DFT results

Q: What does r2SCAN+rVV10 give for a single Co adatom on the Mg(0001) surface?
A: The nearest Mg neighbor distance at the minimum-energy binding site is 2.59 Å, the perpendicular height over the clean surface's highest atom, in the most favorable site is 1.65 Å, the magnitude of the adatom's Hirshfeld magnetic moment (spin only) at the lowest-energy site is 2.04 μ_B and the ΔE(hcp − fcc) is 0.044 eV.